| Crystal | Symmetry | Case | Method | Remark | Result |
|---|---|---|---|---|---|
| hexagonal La₂O₃ | P3̄m1 | F(O) defect, on the O site with 6 La neighbours at a mean 2.73 Å, net spin 1 μB at charge 0 and 0 μB at charge -1, in a metastable form at charge -1 | DD-r2SCAN | the host also self-traps holes; such values missed their lab check | vertical emission energy if radiative (hole capture at charge -1) 4.86 eV |
| amorphous indium zinc oxide with an atomic In:Zn ratio of 1:5 | - | In atom (bonded to 5 O at 2.02 to 2.26 Å), defect-free, quenched sample 6 | DFT (r2SCAN) | such values missed their lab check, which had only other elements; a learned potential made the glass | quadrupole coupling C_Q of ¹¹⁵In -284 MHz; field-gradient asymmetry η 0.36 |
| AuAl₂ | Fm3̄m | vacancy-mediated migration of Y, on Al's site, paired with a vacancy of Al, rich limits set by the pure elements or spontaneous vacancies, ignoring other compounds | DFT (r2SCAN) | this method missed its lab check; may not be converged with the cell's size; diffusion in real samples may be far faster | activation energy of diffusion with equilibrium vacancies (Au-rich) 1.68 eV; activation energy of diffusion with equilibrium vacancies (Al-rich) 2.41 eV |
| a Si dangling bond (backed by two C and one O) near the interface of SiO2 on 3C-SiC(001) | - | 0.7 Å into the 3C-SiC from interface 1, total charge 0, reaction: Si• + H2 → Si-H + H | RPBE | one path at one site in one model; the end is hardly a minimum; the same calculation in HSE06 missed its lab check | reverse barrier 0.01 eV; reaction energy (final less initial state) 0.84 eV |
| cyclo-CH(O)CHCH₂CH₂CHCH adsorption structure on Rh(100) | - | - | rev-vdW-DF2 | - | net Bader charge on the adsorbate -0.56 e; work function change on adsorption (one adsorbate per 1.16 nm²) -0.77 eV; highest harmonic wavenumber of the adsorbate 3027 cm-1 |
| the gas-phase protolysis TaH3Cp2 + PH3 → TaH2(PH2)Cp2 + H2 | - | - | ωB97M-V//ωB97X-D3(BJ) | this method missed its lab check on transition metals' reaction enthalpies | reaction enthalpy at 298 K -15.8 kJ/mol; Gibbs energy of reaction at 100 °C and 1 bar -2.5 kJ/mol; Gibbs energy of reaction at 200 °C and 1 bar 0.7 kJ/mol; Gibbs energy of reaction at 300 °C and 1 bar 3.7 kJ/mol; Gibbs energy of reaction at 400 °C and 1 bar 6.4 kJ/mol |
| amorphous In-Ga-Zn-O (In:Ga:Zn = 2:1:2) | - | Zn atom (neighbours O at 1.98, 2.00 and 2.00 Å; H at 1.65 Å; nearest metal In at 2.94 Å; 1.65 Å from the defect) at interstitial H (charge -1; as H on metal; nearest metals Zn at 1.7 Å, Ga at 2.0 Å, Zn at 2.0 Å, Ga at 3.1 Å and Zn at 3.2 Å) | LAK on r2SCAN geometries | such values missed their lab check; a learned potential made the glass; usually not the lowest form at this charge | quadrupole coupling C_Q of ⁶⁷Zn -15.1 MHz; field-gradient asymmetry η 0.67 |
| Al vacancy in the interfacial region of pseudomorphic Al₀.₂₅Ga₀.₇₅N on GaN(0001) | - | 4.2 Å into the Al0.25Ga0.75N from interface 1, the Ga face, (0001), of GaN against Al0.25Ga0.75N, at a site bonded to 4 N | hybrid DFT (HSE06) | one site in one model; the defect moves or rebonds away from this site; this method missed its lab check | isotropic N-14 hyperfine coupling of the atom with the most spin (charge state +2) 66.0 MHz |
| amorphous indium gallium oxide with an atomic In:Ga ratio of 1:2 | - | O atom (bonded to 2 In and 2 Ga at 1.91 to 2.48 Å), defect-free, quenched sample 4 | DFT (r2SCAN) | such values missed their lab check; a learned potential made the glass | quadrupole coupling C_Q of ¹⁷O 3.33 MHz; field-gradient asymmetry η 0.52 |
| CoSi₂ | Fm3̄m | Ar bound to the Co vacancy, Ar next to 8 Si | RPBE on rescaled r2SCAN geometries | not checked against measurements | binding energy of interstitial Ar to the vacancy (positive if they attract, without zero-point energy) 1.49 eV; binding energy of interstitial Ar to the vacancy (positive if they attract, with zero-point energy from r2SCAN) 1.48 eV |
| amorphous In-Ga-Zn oxide (In:Ga:Zn = 5:1:3) | - | O atom (of a hydroxyl; neighbours In at 2.18 Å (which has 5 O), In at 2.20 Å (6 O), Zn at 2.38 Å (5 O); H at 0.998 Å; 1.0 Å from the defect) at interstitial H (charge +1; as a hydroxyl; nearest metals Zn at 2.4 Å, Ga at 2.4 Å, In at 2.4 Å, In at 2.5 Å and Zn at 2.6 Å), 1 eV broadening, energy scale calibrated to ZnO's measured peak | r2SCAN with a full core hole | not checked against measurements; a learned potential made the glass | peak cross-section of the O K-edge absorption (the only peak) 1.11 Mb |
| hydroxylated wurtzite ZnO(0001), with 5.6 bridging OH per nm² | - | recoil ejection of OH from the surface, kick along the outward normal to the group OH as a whole, which has 3 O-Zn bonds to the surface and whose O lies 0.96 Å below the highest atom, 1.08 nm² cell at 0 K | r2SCAN molecular dynamics | not checked against measurements; not converged with the k-mesh; the threshold for a recoil of one of its atoms alone could be quite different | threshold recoil energy 4.30 eV; ratio of the threshold recoil energy to the frozen-atom removal energy 1.00 |
| H-terminated Ge(111) with one H per top-layer Ge atom | - | etch step (*Ge)3GeBr + HF(g) → (*Ge)2GeBrF + *GeH (HF breaking the Ge-Ge back bond), 1.25 nm² cell | RPBE//r2SCAN+rVV10 | not checked against measurements | adsorption energy before reaction (negative if bound) -0.10 eV; reaction energy (from the separated reactants to the product) 1.02 eV |
| a shorted capacitor of tetragonal (P4mm) PbZr0.5Ti0.5O3 (001) between Au(001) electrodes | - | 17 cation planes thick, ending in (Zr,Ti)O2, ordered alloy, fcc Au strained to fit the film, abrupt single-domain model | HSE06 band edges on the r2SCAN+rVV10 line-up | this method missed its lab check; sensitive to the k-mesh | electron barrier (interface that the polarization points away from) 2.32 eV; electron barrier (interface that the polarization points toward) 1.10 eV; hole barrier (interface that the polarization points away from) 1.23 eV; hole barrier (interface that the polarization points toward) 2.44 eV |
| CH₃CH₂CH₂* → CH₃CH₂CH* + H* on Si/Ti-terminated Ti₅Si₃(0001) | - | - | harmonic transition-state theory on rev-vdW-DF2 | this method missed its lab check on barriers; the program warned about an electronic state; the barrier may be too low, as DFT didn't follow the whole path | log10 of the forward rate constant in s⁻¹ (200 °C) 4.5; log10 of the forward rate constant in s⁻¹ (300 °C) 6.1; log10 of the forward rate constant in s⁻¹ (400 °C) 7.2; log10 of the backward rate constant in s⁻¹ (300 °C, per site at unit coverages) -1.8 |
| Cu | Fm-3m | ordered alloy with Ti on 1 of 16 Cu sites, neutral Cu15Ti cell of symmetry Im-3m, in tension along [110], other stresses relaxed | RPBE | - | true tensile stress (at 1% tensile strain) 1.04 GPa; true tensile stress (at 2.5% tensile strain) 2.30 GPa; true tensile stress (at 5% tensile strain) 3.55 GPa; true tensile stress (at 6.2% tensile strain) 3.80 GPa; true tensile stress (at 6.9% tensile strain) 3.83 GPa; true tensile stress (at 7.5% tensile strain) 3.80 GPa |